## spinel CoMn2O4
r²SCAN results
calculated density: 5.18 g/cm^3
E_compound − E_competing phases: -5 meV atom⁻¹
atomisation energy per atom: 5.07 eV per atom

## LaSc2S4 (Pnma)
r²SCAN results
calculated density: 3.99 g/cm^3
E_compound − E_competing phases: 8 meV atom⁻¹
atomisation energy per atom: 5.72 eV per atom
total DOS at the Fermi energy: 0.42 per eV per atom